Computed values

Within r2SCAN+U, Ca2NiNb2O8 in C2/c is found to have an average spin moment m_s per Ni site including the moments it induces of 2 μ_B.
Rb2LiCrCl6 in P-3m1 was studied in r2SCAN+U+rVV10, where its average spin moment m_s per Cr site including the moments it induces equals 3 μ_B.
trirutile-type NiTa2O6 was studied in r2SCAN+U, where its average spin moment m_s per Ni site including the moments it induces equals 2 μ_B.
Within r2SCAN+rVV10, Cs2GdYS4 in P-3m1 is found to have an average spin moment m_s per Gd site including the moments it induces of 7 μ_B.
Ti3FeAs2 in P-4m2 was studied in DFT-r2SCAN, where its average spin moment m_s per Fe site including the moments it induces equals 1.51 μ_B.
CoTiV4O12 in C2 was studied in r2SCAN+U, where its average spin moment m_s per Co site including the moments it induces equals 3 μ_B.
Within r2SCAN+U, orthorhombic CrVO4 is found to have an average spin moment m_s per Cr site including the moments it induces of 3 μ_B.
CaCuTeO5 in C2/c was studied in r2SCAN+U, where its average spin moment m_s per Cu site including the moments it induces equals 1 μ_B.
Within r2SCAN+U, CoCrO4 in Pnma is found to have an average spin moment m_s per Co site including the moments it induces of 3 μ_B.
Within DFT-r2SCAN, BaNdMn2O5 in P4/mmm is found to have an average spin moment m_s per Mn site including the moments it induces of 4.34 μ_B.
EuC2 in I4/mmm was studied in r2SCAN+U, where its average spin moment m_s per Eu site including the moments it induces equals 6.99 μ_B.
Within DFT-r2SCAN, brownmillerite-type Ca2MnFeO5 is found to have an average spin moment m_s per Mn site including the moments it induces of 3.76 μ_B and an average spin moment m_s per Fe site including the moments it induces of 4.71 μ_B.